Calculated properties

formula	system	method	zero-point correction to the activation barrier (from the adsorbed state) [eV]	zero-point correction to the transition-state energy (relative to the separated reactants) [eV]	zero-point correction to the adsorption energy before reaction [eV]	zero-point correction to the reaction energy (from the separated reactants to the separated products) [eV]
β-phase Si3N4(0001) at coverages of 6.0 NH2 nm⁻² and 6.0 NH nm⁻²	reaction N-H* + Ge(NMe2)4 → N-Ge(NMe2)3* + HNMe2 (first ligand exchange), lateral cell size 1.50 nm²	r²SCAN+rVV10	-0.01	0.01	0.02	-0.01